Relaxed structures from a DFT study of Cu substituting for Al at the coincidence interface of NiAl(110) with Ta-terminated WC-type TaN(0001)

They can include metastable forms and reference structures, such as a clean host or a free molecule. Learned potentials proposed many of the starting structures, and made any amorphous part.

A periodic cell (Al77CuN60Ni78Ta80), relaxed in r2SCAN with the first 66 atoms held:
296
Lattice="-8.5906 8.0993 0 -5.7271 -12.149 0 -0.0582 0.4346 23.472" pbc="T T T"
Ni -6.718 -8.091 0.208
Ni -8.602 -3.862 0.227
Ni -9.191 -7.837 0.317
Ni -6.102 -4.305 0.259
Ni -3.56 -4.176 0.258
Ni -12.082 -3.805 0.308
Ni -11.728 -0.152 0.332
Ni -0.564 -0.095 0.284
Ni -8.913 0.208 0.302
Ni -9.167 4.173 0.252
Ni -5.968 4.305 0.345
Al -4.942 -9.923 0.364
Al -4.818 -6.424 0.356
Al -10.448 -5.653 0.384
Al -2.179 -2.166 0.442
Al -10.343 -2.115 0.378
Al -7.555 -1.764 0.414
Al -1.997 1.885 0.4
Al -10.459 2.085 0.374
Al -7.443 2.376 0.408
Al -7.668 6.096 0.378
Al -4.993 -2.033 0.492
Ni -3.462 -0.178 0.512
Ni -6.156 0.343 0.475
Al -4.598 2.141 0.517
Al -7.687 -6.005 0.758
N -4.347 -6.405 20.047
N -5.057 -9.253 20.054
N -7.192 -7.238 20.104
N -9.377 -5.212 20.108
N -6.496 -4.389 20.088
N -3.619 -3.574 20.053
N -11.529 -3.186 20.069
N -8.662 -2.391 20.101
N -5.774 -1.571 20.094
N -2.891 -0.736 20.09
N -10.801 -0.348 20.075
N -7.946 0.446 20.101
N -5.075 1.257 20.11
N -2.199 2.089 20.079
N -10.095 2.502 20.054
N -7.24 3.281 20.074
N -4.354 4.089 20.077
N -9.35 5.323 20.077
N -6.504 6.116 20.08
N -8.64 8.171 20.066
Ta -6.258 -10.439 21.516
Ta -8.389 -8.433 21.543
Ta -5.473 -7.631 21.539
Ta -10.57 -6.49 21.504
Ta -4.807 -4.744 21.475
Ta -12.706 -4.4 21.525
Ta -6.971 -2.798 21.55
Ta -4.045 -1.955 21.532
Ta -12.017 -1.556 21.528
Ta -1.183 -1.141 21.531
Ta -9.159 -0.771 21.541
Ta -11.3 1.288 21.519
Ta -8.502 2.066 21.524
Ta -5.632 2.887 21.543
Ta -10.563 4.123 21.522
Ta -7.689 4.861 21.549
Ta -7.681 -5.612 21.599
Ta -9.924 -3.611 21.555
Ta -6.274 0.002 21.598
Ta -3.388 0.92 21.597
Ni -11.927 -1.973 2.345
Ni -6.302 -10.107 2.412
Al -4.813 -8.115 2.399
Ni -3.378 -6.101 2.351
Ni -11.884 -5.939 2.377
Al -13.408 -3.988 2.359
Al -4.808 -4.048 2.415
Al -1.967 -4.038 2.376
Al -10.444 -3.921 2.403
Ni -8.964 -1.926 2.433
Al -1.957 -0.008 2.433
Al -10.434 0.055 2.378
Ni -9.017 2.125 2.379
Al -7.604 4.181 2.38
Ni -9.123 6.117 2.384
Al -7.698 -8.068 2.475
Ni -6.164 -6.068 2.538
Al -7.585 -3.964 2.471
Ni -3.459 -2.007 2.515
Ni -6.225 -1.928 2.546
Al -7.605 0.134 2.455
Al -4.805 0.073 2.522
Ni -6.15 2.145 2.495
Ni -3.337 2.055 2.529
Al -4.755 4.153 2.456
Ni -9.133 -5.987 2.58
Ni -11.938 -3.956 4.378
Ni -3.364 -3.965 4.427
Al -13.373 -1.959 4.399
Al -10.483 -1.955 4.419
Ni -0.491 0.048 4.423
Ni -11.907 0.05 4.398
Al -10.495 2.095 4.4
Ni -9.065 4.128 4.377
Al -7.631 6.147 4.409
Al -7.646 -10.065 4.492
Ni -9.099 -8.022 4.52
Ni -6.221 -8.031 4.457
Al -10.535 -5.991 4.521
Al -7.65 -6.014 4.524
Al -4.747 -6.026 4.47
Ni -9.058 -3.989 4.48
Ni -6.215 -4.016 4.498
Al -7.641 -1.959 4.529
Al -4.814 -1.959 4.545
Al -1.919 -1.971 4.452
Ni -3.365 0.044 4.521
Ni -9.05 0.079 4.467
Ni -6.223 0.086 4.544
Al -7.637 2.112 4.476
Al -4.776 2.093 4.539
Ni -6.192 4.11 4.454
Ni -6.192 -10.027 6.449
Al -4.746 -8.017 6.437
Ni -3.326 -5.966 6.448
Al -13.375 -3.972 6.411
Ni -11.929 -1.957 6.429
Al -10.504 0.077 6.447
Al -10.485 4.13 6.428
Al -7.609 4.11 6.441
Al -7.64 -8.016 6.515
Ni -11.958 -5.982 6.508
Ni -6.203 -6.014 6.518
Al -10.514 -3.989 6.474
Al -4.808 -3.961 6.472
Ni -9.094 -1.965 6.515
Ni -3.325 -1.948 6.513
Al -1.903 0.075 6.468
Ni -9.085 2.097 6.478
Ni -3.335 2.104 6.535
Ni -9.046 6.14 6.457
Ni -9.088 -6.01 6.577
Al -7.649 -3.978 6.554
Ni -6.237 -1.939 6.59
Al -7.664 0.064 6.55
Al -4.773 0.072 6.569
Ni -6.213 2.065 6.564
Al -4.796 4.114 6.559
Ni -12.021 -4.003 8.427
Ni -3.409 -3.94 8.36
Ni -0.488 0.077 8.421
Ni -8.98 4.096 8.359
Al -7.587 -9.98 8.528
Ni -6.128 -7.964 8.471
Al -4.749 -5.953 8.497
Al -10.534 -2.012 8.51
Al -1.849 -1.98 8.538
Al -13.36 -1.932 8.453
Ni -9.177 0.047 8.539
Ni -11.896 0.087 8.45
Ni -3.224 0.099 8.541
Al -10.541 2.151 8.512
Al -7.648 6.101 8.534
Ni -9.036 -7.998 8.585
Al -10.569 -6.065 8.569
Al -7.613 -5.94 8.58
Ni -9.136 -4.008 8.568
Ni -6.15 -3.905 8.605
Al -7.693 -1.96 8.601
Al -4.724 -1.877 8.57
Ni -6.234 0.065 8.611
Al -7.7 2.022 8.564
Al -4.722 2.079 8.593
Ni -6.266 4.019 8.611
Cu -10.501 4.168 10.215
Al -13.563 -3.995 10.435
Ni -6.112 -9.751 10.499
Al -4.583 -7.953 10.467
Al -10.762 -4.217 10.5
Ni -11.984 -2.213 10.462
Al -7.444 -7.749 10.551
Ni -5.973 -5.804 10.603
Ni -3.452 -5.824 10.603
Al -7.667 -4.023 10.578
Al -4.603 -3.635 10.554
Ni -6.326 -1.798 10.643
Al -10.588 -0.141 10.559
Al -4.654 -0.038 10.574
Al -7.814 0.175 10.59
Al -1.82 0.304 10.551
Ni -6.069 1.915 10.606
Al -7.782 3.755 10.575
Al -4.757 4.118 10.581
Ni -9.167 -5.966 10.697
Ni -9.161 -2.121 10.67
Ni -2.902 -1.751 10.737
Ni -3.192 2.26 10.66
Ni -6.432 5.949 10.703
Ni -8.952 5.963 10.705
Ni -9.591 2 10.75
Ta -6.283 -10.523 12.839
Ta -11.994 -1.505 12.833
Ta -10.56 4.104 12.782
Ta -8.498 -8.458 12.908
Ta -5.636 -7.644 12.892
Ta -10.557 -6.408 12.9
Ta -7.684 -5.665 12.883
Ta -4.846 -4.87 12.912
Ta -12.638 -4.396 12.883
Ta -9.777 -3.563 12.893
Ta -6.983 -2.775 12.902
Ta -4.189 -1.997 12.869
Ta -1.252 -1.182 12.885
Ta -9.12 -0.719 12.91
Ta -6.278 0.063 12.9
Ta -3.421 0.848 12.892
Ta -11.26 1.283 12.872
Ta -8.332 2.091 12.874
Ta -5.564 2.903 12.906
Ta -7.672 4.97 12.943
N -5.081 -9.27 14.325
N -4.358 -6.437 14.348
N -9.348 -5.205 14.35
N -3.645 -3.594 14.315
N -11.486 -3.164 14.33
N -2.935 -0.771 14.332
N -10.793 -0.341 14.341
N -2.223 2.067 14.337
N -10.061 2.489 14.308
N -9.367 5.323 14.332
N -8.641 8.147 14.332
N -7.24 -7.247 14.363
N -6.506 -4.411 14.351
N -8.642 -2.358 14.359
N -5.799 -1.568 14.359
N -7.917 0.467 14.368
N -5.068 1.271 14.357
N -7.208 3.313 14.375
N -4.366 4.12 14.374
N -6.482 6.142 14.366
Ta -11.989 -1.561 15.749
Ta -10.558 4.106 15.733
Ta -6.262 -10.477 15.752
Ta -8.414 -8.453 15.779
Ta -5.55 -7.646 15.763
Ta -10.554 -6.415 15.784
Ta -7.696 -5.614 15.779
Ta -4.831 -4.806 15.764
Ta -12.701 -4.388 15.761
Ta -9.838 -3.581 15.772
Ta -6.978 -2.78 15.781
Ta -4.116 -1.973 15.762
Ta -1.254 -1.159 15.76
Ta -9.124 -0.747 15.778
Ta -6.261 0.057 15.783
Ta -3.401 0.861 15.774
Ta -11.272 1.274 15.755
Ta -8.409 2.088 15.769
Ta -5.547 2.894 15.785
Ta -7.695 4.922 15.782
N -5.068 -9.259 17.198
N -7.218 -7.233 17.22
N -4.353 -6.426 17.199
N -9.359 -5.207 17.224
N -6.506 -4.402 17.219
N -3.632 -3.585 17.197
N -11.509 -3.18 17.206
N -8.647 -2.373 17.223
N -5.783 -1.564 17.222
N -2.92 -0.752 17.213
N -10.796 -0.348 17.206
N -7.93 0.46 17.222
N -5.067 1.266 17.228
N -2.205 2.077 17.213
N -10.08 2.491 17.195
N -7.217 3.293 17.222
N -4.354 4.1 17.224
N -9.367 5.322 17.203
N -6.499 6.134 17.216
N -8.645 8.158 17.201
Ta -6.26 -10.467 18.643
Ta -5.545 -7.631 18.647
Ta -4.83 -4.796 18.636
Ta -12.704 -4.398 18.648
Ta -11.989 -1.56 18.644
Ta -11.274 1.277 18.639
Ta -10.555 4.115 18.634
Ta -8.408 -8.448 18.663
Ta -10.557 -6.428 18.659
Ta -7.693 -5.614 18.682
Ta -9.843 -3.591 18.665
Ta -6.981 -2.778 18.668
Ta -4.11 -1.959 18.655
Ta -1.247 -1.151 18.651
Ta -9.127 -0.758 18.663
Ta -6.261 0.051 18.679
Ta -3.396 0.868 18.673
Ta -8.414 2.076 18.654
Ta -5.548 2.88 18.669
Ta -7.696 4.915 18.657

A periodic cell (Al77CuN60Ni78Ta80), relaxed in r2SCAN with the first 66 atoms held:
296
Lattice="-8.5906 8.0993 0 -5.7271 -12.149 0 -0.0582 0.4346 23.472" pbc="T T T"
Ni -6.718 -8.091 0.208
Ni -8.602 -3.862 0.227
Ni -9.191 -7.837 0.317
Ni -6.102 -4.305 0.259
Ni -3.56 -4.176 0.258
Ni -12.082 -3.805 0.308
Ni -11.728 -0.152 0.332
Ni -0.564 -0.095 0.284
Ni -8.913 0.208 0.302
Ni -9.167 4.173 0.252
Ni -5.968 4.305 0.345
Al -4.942 -9.923 0.364
Al -4.818 -6.424 0.356
Al -10.448 -5.653 0.384
Al -2.179 -2.166 0.442
Al -10.343 -2.115 0.378
Al -7.555 -1.764 0.414
Al -1.997 1.885 0.4
Al -10.459 2.085 0.374
Al -7.443 2.376 0.408
Al -7.668 6.096 0.378
Al -4.993 -2.033 0.492
Ni -3.462 -0.178 0.512
Ni -6.156 0.343 0.475
Al -4.598 2.141 0.517
Al -7.687 -6.005 0.758
N -4.347 -6.405 20.047
N -5.057 -9.253 20.054
N -7.192 -7.238 20.104
N -9.377 -5.212 20.108
N -6.496 -4.389 20.088
N -3.619 -3.574 20.053
N -11.529 -3.186 20.069
N -8.662 -2.391 20.101
N -5.774 -1.571 20.094
N -2.891 -0.736 20.09
N -10.801 -0.348 20.075
N -7.946 0.446 20.101
N -5.075 1.257 20.11
N -2.199 2.089 20.079
N -10.095 2.502 20.054
N -7.24 3.281 20.074
N -4.354 4.089 20.077
N -9.35 5.323 20.077
N -6.504 6.116 20.08
N -8.64 8.171 20.066
Ta -6.258 -10.439 21.516
Ta -8.389 -8.433 21.543
Ta -5.473 -7.631 21.539
Ta -10.57 -6.49 21.504
Ta -4.807 -4.744 21.475
Ta -12.706 -4.4 21.525
Ta -6.971 -2.798 21.55
Ta -4.045 -1.955 21.532
Ta -12.017 -1.556 21.528
Ta -1.183 -1.141 21.531
Ta -9.159 -0.771 21.541
Ta -11.3 1.288 21.519
Ta -8.502 2.066 21.524
Ta -5.632 2.887 21.543
Ta -10.563 4.123 21.522
Ta -7.689 4.861 21.549
Ta -7.681 -5.612 21.599
Ta -9.924 -3.611 21.555
Ta -6.274 0.002 21.598
Ta -3.388 0.92 21.597
Ni -11.924 -1.964 2.344
Ni -6.301 -10.099 2.412
Al -4.812 -8.108 2.401
Ni -3.377 -6.094 2.353
Ni -11.88 -5.928 2.374
Al -13.407 -3.979 2.358
Al -4.804 -4.04 2.418
Al -1.968 -4.032 2.375
Al -10.438 -3.914 2.403
Ni -8.958 -1.917 2.431
Al -1.956 0.002 2.43
Al -10.431 0.063 2.378
Ni -9.016 2.133 2.38
Al -7.601 4.189 2.374
Ni -9.125 6.124 2.378
Al -7.692 -8.057 2.479
Ni -6.161 -6.059 2.543
Al -7.576 -3.955 2.472
Ni -3.458 -1.998 2.514
Ni -6.218 -1.917 2.545
Al -7.601 0.144 2.454
Al -4.801 0.084 2.521
Ni -3.334 2.069 2.529
Ni -6.144 2.154 2.494
Al -4.747 4.166 2.451
Ni -9.121 -5.976 2.586
Ni -11.934 -3.935 4.378
Ni -3.358 -3.948 4.432
Al -1.917 -1.951 4.448
Al -13.371 -1.94 4.398
Al -10.476 -1.938 4.415
Ni -11.901 0.066 4.396
Ni -0.491 0.065 4.419
Al -10.485 2.11 4.405
Ni -9.061 4.147 4.365
Ni -6.185 4.133 4.433
Al -7.624 6.167 4.398
Al -7.646 -10.043 4.493
Ni -9.093 -8.001 4.524
Ni -6.217 -8.014 4.468
Al -10.529 -5.97 4.521
Al -7.64 -5.993 4.532
Al -4.74 -6.008 4.475
Ni -9.049 -3.969 4.479
Ni -6.201 -3.997 4.506
Al -7.631 -1.94 4.526
Al -4.806 -1.94 4.546
Ni -9.04 0.094 4.465
Ni -6.217 0.107 4.545
Ni -3.363 0.068 4.517
Al -7.63 2.13 4.474
Al -4.776 2.115 4.543
Ni -6.195 -9.99 6.448
Al -4.738 -7.987 6.442
Ni -3.314 -5.94 6.448
Al -13.37 -3.936 6.401
Ni -11.92 -1.928 6.421
Al -10.488 0.102 6.445
Al -7.599 4.142 6.413
Al -10.472 4.156 6.421
Ni -9.032 6.177 6.438
Al -7.636 -7.982 6.528
Ni -11.956 -5.951 6.509
Ni -6.186 -5.979 6.532
Al -10.507 -3.961 6.467
Al -4.782 -3.934 6.497
Ni -9.08 -1.942 6.503
Ni -3.319 -1.923 6.509
Al -1.903 0.113 6.463
Ni -9.052 2.129 6.491
Ni -3.338 2.141 6.537
Ni -9.082 -5.979 6.578
Al -7.638 -3.955 6.553
Ni -6.228 -1.918 6.584
Al -7.651 0.095 6.56
Al -4.772 0.101 6.57
Ni -6.221 2.096 6.584
Al -4.79 4.145 6.551
Ni -8.984 4.158 8.336
Ni -12.017 -3.955 8.414
Ni -3.323 -3.891 8.426
Al -13.362 -1.883 8.443
Ni -0.471 0.155 8.407
Al -7.59 -9.94 8.538
Ni -6.12 -7.915 8.488
Al -4.716 -5.911 8.507
Al -10.516 -1.979 8.495
Al -1.824 -1.88 8.487
Ni -11.887 0.097 8.45
Ni -9.144 0.075 8.542
Ni -3.235 0.138 8.54
Al -10.512 2.126 8.476
Ni -6.251 4.104 8.535
Al -7.644 6.15 8.536
Ni -9.048 -7.964 8.603
Al -10.566 -6.022 8.565
Al -7.612 -5.915 8.585
Ni -9.134 -3.981 8.561
Ni -6.154 -3.888 8.606
Al -7.686 -1.942 8.593
Al -4.719 -1.867 8.56
Ni -6.225 0.085 8.618
Al -4.736 2.114 8.604
Al -7.677 2.096 8.652
Al -10.345 4.163 10.211
Al -13.559 -3.94 10.433
Ni -11.985 -2.146 10.422
Ni -6.106 -9.714 10.511
Al -4.562 -7.896 10.479
Al -10.772 -4.159 10.487
Al -1.827 0.29 10.548
Al -7.454 -7.709 10.561
Ni -5.938 -5.79 10.611
Ni -3.399 -5.724 10.586
Al -7.683 -4.031 10.58
Al -4.654 -3.607 10.576
Ni -6.357 -1.791 10.644
Al -10.57 -0.113 10.556
Al -4.631 -0.09 10.583
Al -7.804 0.19 10.598
Cu -7.645 3.707 10.614
Al -4.823 4.118 10.577
Ni -9.231 -5.952 10.702
Ni -9.155 -2.109 10.667
Ni -2.871 -1.838 10.701
Ni -5.992 1.845 10.669
Ni -3.191 2.273 10.661
Ni -8.918 5.979 10.699
Ni -6.422 6.006 10.702
Ni -9.567 2.009 10.767
Ta -6.295 -10.526 12.839
Ta -11.997 -1.51 12.82
Ta -10.583 4.103 12.828
Ta -8.505 -8.461 12.908
Ta -5.647 -7.653 12.895
Ta -10.563 -6.414 12.9
Ta -7.692 -5.673 12.882
Ta -4.855 -4.876 12.919
Ta -12.645 -4.405 12.88
Ta -9.781 -3.571 12.892
Ta -6.984 -2.781 12.903
Ta -4.19 -1.997 12.875
Ta -1.256 -1.186 12.882
Ta -9.119 -0.721 12.909
Ta -6.278 0.054 12.909
Ta -3.433 0.853 12.892
Ta -11.267 1.281 12.874
Ta -8.337 2.081 12.88
Ta -5.568 2.899 12.918
Ta -7.677 4.951 12.891
N -5.084 -9.275 14.322
N -9.353 -5.211 14.35
N -3.66 -3.596 14.324
N -11.491 -3.171 14.326
N -2.938 -0.772 14.332
N -10.798 -0.345 14.338
N -2.227 2.065 14.339
N -10.065 2.476 14.318
N -9.361 5.322 14.328
N -8.647 8.142 14.328
N -7.246 -7.25 14.364
N -4.362 -6.443 14.35
N -6.512 -4.416 14.353
N -8.644 -2.363 14.359
N -5.802 -1.574 14.364
N -7.919 0.462 14.371
N -5.074 1.267 14.361
N -7.214 3.308 14.373
N -4.37 4.116 14.379
N -6.496 6.131 14.355
Ta -11.992 -1.566 15.745
Ta -10.56 4.103 15.739
Ta -6.265 -10.481 15.751
Ta -8.418 -8.456 15.78
Ta -5.553 -7.65 15.764
Ta -10.56 -6.419 15.782
Ta -7.701 -5.617 15.78
Ta -4.836 -4.811 15.768
Ta -12.705 -4.393 15.758
Ta -9.842 -3.585 15.771
Ta -6.982 -2.784 15.782
Ta -4.119 -1.975 15.766
Ta -1.257 -1.162 15.759
Ta -9.127 -0.752 15.778
Ta -6.264 0.053 15.787
Ta -3.403 0.858 15.775
Ta -11.276 1.269 15.757
Ta -8.412 2.084 15.771
Ta -5.551 2.891 15.788
Ta -7.698 4.918 15.772
N -5.069 -9.263 17.197
N -7.221 -7.235 17.221
N -4.355 -6.429 17.201
N -9.362 -5.209 17.224
N -6.509 -4.404 17.22
N -3.635 -3.587 17.199
N -11.512 -3.183 17.204
N -8.65 -2.376 17.223
N -5.785 -1.567 17.224
N -2.922 -0.754 17.213
N -10.799 -0.351 17.205
N -7.933 0.457 17.224
N -5.069 1.264 17.23
N -2.207 2.075 17.213
N -10.083 2.488 17.197
N -7.22 3.292 17.22
N -4.356 4.099 17.225
N -9.368 5.32 17.201
N -6.503 6.131 17.212
N -8.647 8.155 17.199
Ta -6.26 -10.469 18.642
Ta -5.546 -7.633 18.648
Ta -4.831 -4.798 18.637
Ta -12.706 -4.4 18.646
Ta -11.99 -1.562 18.643
Ta -11.275 1.275 18.64
Ta -10.556 4.114 18.636
Ta -8.409 -8.449 18.663
Ta -10.559 -6.429 18.658
Ta -7.695 -5.615 18.682
Ta -9.844 -3.593 18.664
Ta -6.983 -2.78 18.669
Ta -4.111 -1.96 18.657
Ta -1.247 -1.152 18.651
Ta -9.129 -0.759 18.663
Ta -6.262 0.05 18.68
Ta -3.397 0.867 18.674
Ta -8.415 2.075 18.655
Ta -5.55 2.879 18.67
Ta -7.697 4.914 18.655

A periodic cell (Al77CuN60Ni78Ta80), relaxed in r2SCAN with the first 66 atoms held:
296
Lattice="-8.5906 8.0993 0 -5.7271 -12.149 0 -0.0582 0.4346 23.472" pbc="T T T"
Ni -6.718 -8.091 0.208
Ni -8.602 -3.862 0.227
Ni -9.191 -7.837 0.317
Ni -6.102 -4.305 0.259
Ni -3.56 -4.176 0.258
Ni -12.082 -3.805 0.308
Ni -11.728 -0.152 0.332
Ni -0.564 -0.095 0.284
Ni -8.913 0.208 0.302
Ni -9.167 4.173 0.252
Ni -5.968 4.305 0.345
Al -4.942 -9.923 0.364
Al -4.818 -6.424 0.356
Al -10.448 -5.653 0.384
Al -2.179 -2.166 0.442
Al -10.343 -2.115 0.378
Al -7.555 -1.764 0.414
Al -1.997 1.885 0.4
Al -10.459 2.085 0.374
Al -7.443 2.376 0.408
Al -7.668 6.096 0.378
Al -4.993 -2.033 0.492
Ni -3.462 -0.178 0.512
Ni -6.156 0.343 0.475
Al -4.598 2.141 0.517
Al -7.687 -6.005 0.758
N -4.347 -6.405 20.047
N -5.057 -9.253 20.054
N -7.192 -7.238 20.104
N -9.377 -5.212 20.108
N -6.496 -4.389 20.088
N -3.619 -3.574 20.053
N -11.529 -3.186 20.069
N -8.662 -2.391 20.101
N -5.774 -1.571 20.094
N -2.891 -0.736 20.09
N -10.801 -0.348 20.075
N -7.946 0.446 20.101
N -5.075 1.257 20.11
N -2.199 2.089 20.079
N -10.095 2.502 20.054
N -7.24 3.281 20.074
N -4.354 4.089 20.077
N -9.35 5.323 20.077
N -6.504 6.116 20.08
N -8.64 8.171 20.066
Ta -6.258 -10.439 21.516
Ta -8.389 -8.433 21.543
Ta -5.473 -7.631 21.539
Ta -10.57 -6.49 21.504
Ta -4.807 -4.744 21.475
Ta -12.706 -4.4 21.525
Ta -6.971 -2.798 21.55
Ta -4.045 -1.955 21.532
Ta -12.017 -1.556 21.528
Ta -1.183 -1.141 21.531
Ta -9.159 -0.771 21.541
Ta -11.3 1.288 21.519
Ta -8.502 2.066 21.524
Ta -5.632 2.887 21.543
Ta -10.563 4.123 21.522
Ta -7.689 4.861 21.549
Ta -7.681 -5.612 21.599
Ta -9.924 -3.611 21.555
Ta -6.274 0.002 21.598
Ta -3.388 0.92 21.597
Ni -3.383 -6.104 2.35
Ni -11.93 -1.971 2.346
Ni -6.305 -10.112 2.41
Al -4.822 -8.117 2.398
Ni -11.886 -5.942 2.378
Al -4.815 -4.054 2.416
Al -13.408 -3.991 2.357
Al -1.97 -4.042 2.376
Al -10.451 -3.923 2.407
Ni -8.97 -1.928 2.433
Al -1.96 -0.014 2.427
Al -10.438 0.053 2.378
Ni -9.02 2.122 2.379
Al -7.606 4.177 2.381
Ni -9.122 6.112 2.38
Al -7.706 -8.074 2.473
Ni -6.174 -6.074 2.542
Al -7.597 -3.971 2.478
Ni -3.466 -2.013 2.511
Ni -6.234 -1.939 2.544
Al -7.609 0.129 2.455
Al -4.814 0.065 2.518
Ni -3.344 2.046 2.528
Ni -6.155 2.14 2.497
Al -4.76 4.148 2.457
Ni -9.139 -5.991 2.582
Al -4.794 -10.063 4.4
Ni -11.946 -3.956 4.387
Ni -3.371 -3.972 4.427
Al -10.494 -1.961 4.424
Al -1.925 -1.979 4.445
Ni -11.918 0.044 4.393
Ni -0.496 0.04 4.407
Al -10.502 2.088 4.399
Ni -9.069 4.123 4.381
Al -7.633 6.139 4.406
Al -7.654 -10.073 4.487
Ni -9.107 -8.031 4.523
Ni -6.234 -8.039 4.459
Al -10.546 -5.999 4.526
Al -7.663 -6.02 4.528
Al -4.757 -6.032 4.468
Ni -9.075 -3.997 4.492
Ni -6.226 -4.024 4.5
Al -7.653 -1.967 4.531
Al -4.823 -1.968 4.54
Ni -3.374 0.036 4.505
Ni -9.057 0.07 4.466
Ni -6.232 0.077 4.545
Al -7.643 2.103 4.477
Al -4.781 2.084 4.54
Ni -6.199 4.1 4.456
Al -4.766 -8.027 6.435
Ni -3.341 -5.978 6.442
Al -13.387 -3.981 6.403
Ni -11.952 -1.968 6.434
Al -10.516 0.059 6.444
Al -1.916 0.066 6.442
Al -10.493 4.117 6.428
Al -7.621 4.094 6.449
Ni -9.049 6.125 6.445
Ni -6.219 -10.031 6.453
Al -7.651 -8.024 6.519
Ni -11.976 -6.001 6.518
Ni -6.211 -6.015 6.519
Al -10.54 -4 6.491
Al -4.814 -3.969 6.472
Ni -9.113 -1.981 6.521
Ni -3.335 -1.963 6.502
Ni -9.094 2.086 6.477
Ni -3.332 2.1 6.538
Ni -9.105 -6.017 6.584
Al -7.666 -3.985 6.555
Ni -6.247 -1.95 6.585
Al -7.673 0.051 6.552
Al -4.782 0.062 6.559
Ni -6.218 2.054 6.565
Al -4.804 4.105 6.558
Ni -3.392 -3.941 8.387
Ni -11.932 0.029 8.433
Ni -0.49 0.069 8.356
Ni -9.021 4.065 8.396
Ni -6.158 -7.959 8.472
Al -4.753 -5.959 8.498
Ni -12.077 -4.023 8.452
Al -10.571 -2.035 8.525
Al -13.414 -1.947 8.466
Al -1.846 -1.922 8.5
Ni -9.184 0.011 8.541
Ni -3.26 0.082 8.489
Al -10.561 2.061 8.479
Al -7.676 6.081 8.546
Al -7.599 -10.029 8.594
Ni -9.033 -8.001 8.573
Al -10.588 -6.065 8.577
Al -7.629 -5.934 8.58
Ni -9.16 -4.011 8.577
Ni -6.17 -3.915 8.586
Al -7.703 -1.969 8.598
Al -4.737 -1.892 8.558
Ni -6.225 0.057 8.617
Al -7.701 2.006 8.557
Al -4.715 2.072 8.593
Ni -6.264 4.011 8.599
Al -10.521 4.124 10.193
Al -4.597 -7.937 10.456
Al -10.816 -4.195 10.508
Al -13.734 -4.014 10.473
Ni -12.079 -2.219 10.467
Ni -6.141 -9.689 10.562
Al -7.474 -7.715 10.553
Ni -5.978 -5.794 10.601
Ni -3.469 -5.772 10.623
Al -7.688 -4.016 10.576
Al -4.71 -3.606 10.575
Ni -6.357 -1.76 10.646
Al -10.607 -0.139 10.555
Al -4.577 -0.081 10.572
Al -7.827 0.204 10.591
Cu -1.834 0.291 10.56
Ni -6.008 1.867 10.625
Al -7.682 3.698 10.601
Al -4.747 4.119 10.58
Ni -9.207 -5.934 10.702
Ni -9.176 -2.11 10.664
Ni -2.878 -1.852 10.708
Ni -9.598 2.026 10.749
Ni -3.214 2.281 10.681
Ni -8.961 5.82 10.713
Ni -6.441 5.953 10.697
Ta -6.281 -10.533 12.845
Ta -11.986 -1.506 12.833
Ta -10.551 4.107 12.825
Ta -8.489 -8.456 12.91
Ta -5.635 -7.64 12.889
Ta -10.556 -6.406 12.901
Ta -7.682 -5.665 12.882
Ta -4.842 -4.871 12.921
Ta -12.64 -4.387 12.881
Ta -9.772 -3.565 12.888
Ta -6.972 -2.775 12.9
Ta -4.178 -1.984 12.866
Ta -1.241 -1.17 12.855
Ta -9.112 -0.72 12.907
Ta -6.268 0.064 12.893
Ta -3.402 0.864 12.882
Ta -11.25 1.285 12.876
Ta -8.325 2.086 12.887
Ta -5.564 2.911 12.909
Ta -7.666 4.968 12.948
N -5.074 -9.269 14.322
N -9.345 -5.204 14.349
N -3.646 -3.59 14.317
N -11.482 -3.163 14.33
N -2.927 -0.767 14.325
N -10.786 -0.34 14.343
N -2.215 2.071 14.34
N -10.052 2.482 14.318
N -9.357 5.334 14.331
N -8.635 8.147 14.333
N -7.235 -7.245 14.364
N -4.351 -6.438 14.351
N -6.501 -4.411 14.351
N -8.636 -2.359 14.357
N -5.792 -1.566 14.355
N -7.91 0.464 14.369
N -5.062 1.273 14.351
N -7.204 3.313 14.38
N -4.361 4.122 14.376
N -6.48 6.146 14.367
Ta -11.984 -1.559 15.749
Ta -10.553 4.108 15.739
Ta -6.257 -10.475 15.752
Ta -8.41 -8.452 15.78
Ta -5.545 -7.645 15.763
Ta -10.551 -6.414 15.784
Ta -7.692 -5.613 15.779
Ta -4.827 -4.806 15.767
Ta -12.697 -4.387 15.761
Ta -9.834 -3.58 15.771
Ta -6.973 -2.779 15.779
Ta -4.111 -1.97 15.76
Ta -1.25 -1.156 15.754
Ta -9.118 -0.748 15.778
Ta -6.256 0.058 15.781
Ta -3.396 0.863 15.77
Ta -11.267 1.274 15.758
Ta -8.403 2.088 15.774
Ta -5.542 2.894 15.786
Ta -7.69 4.924 15.785
N -5.064 -9.258 17.199
N -7.215 -7.232 17.221
N -4.35 -6.426 17.201
N -9.356 -5.206 17.224
N -6.503 -4.401 17.219
N -3.629 -3.583 17.197
N -11.506 -3.179 17.206
N -8.644 -2.373 17.222
N -5.78 -1.564 17.221
N -2.917 -0.751 17.21
N -10.792 -0.348 17.206
N -7.926 0.459 17.223
N -5.063 1.267 17.227
N -2.202 2.078 17.213
N -10.077 2.491 17.198
N -7.213 3.294 17.224
N -4.351 4.101 17.225
N -9.365 5.324 17.203
N -6.497 6.136 17.217
N -8.643 8.158 17.2
Ta -6.258 -10.467 18.643
Ta -5.543 -7.631 18.648
Ta -4.828 -4.796 18.637
Ta -12.703 -4.398 18.647
Ta -11.987 -1.56 18.644
Ta -11.272 1.277 18.64
Ta -10.553 4.116 18.636
Ta -8.407 -8.448 18.663
Ta -10.556 -6.427 18.659
Ta -7.692 -5.613 18.681
Ta -9.841 -3.591 18.664
Ta -6.979 -2.778 18.668
Ta -4.108 -1.958 18.655
Ta -1.245 -1.15 18.65
Ta -9.126 -0.758 18.663
Ta -6.259 0.051 18.678
Ta -3.395 0.868 18.672
Ta -8.412 2.076 18.656
Ta -5.547 2.88 18.669
Ta -7.694 4.916 18.658
